compound	system	method	result
gaseous GeCl2(OEt)⁺	singlet, cation of: dichloro(ethoxo)germanium	ωB97X-D3(BJ)	zero-point energy correction 2.024 eV
hcp Ru(10-11) with 7.6 O atoms per nm², deposited at random and annealed	mean of 2 samples, cut with its top layer 0.34 Å above the next, 105 Å² surface cell	r2SCAN meta-GGA	avg. Ru-O bond length, deposit–substrate 2.06 angstrom